DFT results

RPBE on r2SCAN geometries run on W₂C [P-31m], Al dissolved, Δμi ≤ 0 and vacancy E_f ≥ 0 as the only bounds on the rich limits, no limits from other compounds (remark: the same calculation in r2SCAN missed its lab check) finished: activation energy for W-vacancy-mediated diffusion at equilibrium under W-rich conditions, referenced to the most stable site = 4.00 eV, equilibrium activation energy for diffusion by the W vacancy mechanism, relative to its most stable site (C-rich limit) = 3.95 eV